Simulation summary

With r2SCAN+rVV10, we obtain for AgS6TaTi2 (P-31m, trigonal) a theoretical density of 4.95 g/cm³, an energy relative to competing phases of 38 meV per atom, a cohesion energy of 5.22 eV atom⁻¹ and an electronic density of states at the Fermi level N(EF) of 0.47 per eV per atom. Calculations on NdThP3Se (P2/m) with DFT (r2SCAN) yield a theoretical density of 6.52 g/cm³.